LaY₃Ag₂ (No. 123), +1.2% strain applied along the [110] axis / PBEsol+SOC / density of states within about 0.2 eV of the Fermi level 1.145 states/eV per atom / energy relative to the unstrained cell 0.798 meV/atom / uniaxial stress, positive in tension 0.762 GPa
FeSi-type ruthenium monosilicide (No. 198), +1.6% strain applied along the [110] axis / PET-OMAD-S (machine-learned potential) / volume 13.0 Å³/atom
gallium chloride (No. 2), under 2 GPa pressure / rev-vdW-DF2 / onset of strong absorption (10 per μm) 4.363 eV / reflectance at 589 nm 11.82 % / refractive index at 589 nm 2.048 / extinction coefficient at 589 nm 0.000 / refractive index at 193 nm 2.611 / extinction coefficient at 193 nm 0.524
Ce₃Co₂Zn₂ (No. 12), under 3 GPa pressure / SOGGA / volume 17.8 Å³/atom
Zr₆MnSn₂ (No. 189), under 2 GPa pressure / PBEsol+DMFT / largest lasting moment of a d shell in the paramagnet 0.427 μB / largest instantaneous moment of a d shell 2.039 μB / mass enhancement of the quasiparticles 1.087
Lu₂Ir₅B₄ (No. 69) / PBEsol / volume 13.3 Å³/atom
TiNi₆Ga (No. 123) / HSE12s / density of states within about 0.2 eV of the Fermi level 0.447 states/eV per atom
Pb4ZnS3Se2 (I4mm) / PBEsol (remark: doubtful: the gap is so narrow that the bands may be inverted) / electron effective mass 0.21 m_e
Nb₃Cr₃Ge₂ (No. 155) / r2SCAN / density of states within about 0.2 eV of the Fermi level 0.487 states/eV per atom
LiYBr4 (P2/m), -1% uniaxial strain along [010] / r²SCAN+D3(BJ) / volume 29.0 Å³/atom
body-centered cubic wolfram, -0.75% strain applied along the [111] axis / HSE06 / calculated band gap 0.00 eV [observed: unstrained W (Im-3m): band gap 0 eV (a metal, no gap)]
Y₂ZnSi (No. 123) / r2SCAN / volume 21.9 Å³/atom
C₁₄H₁₀N₄O₄ (No. 2), -2.4% strain along [100], no Poisson relaxation / r2SCAN / calculated smallest direct gap 2.806 eV
Ni₄Pt₄Cu (No. 139), under biaxial strain of -1.5% in the (110) plane / MACE-MPA-0 (machine-learned potential) / volume 13.2 Å³/atom
Sr₂TaNbN₂O₄ (No. 103), under 5 GPa pressure / DD-RSH-CAM / calculated band gap 3.21 eV
InGaSSe (R3m), -1.6% biaxial strain in the (0001) plane / LDA / volume 23.7 Å³/atom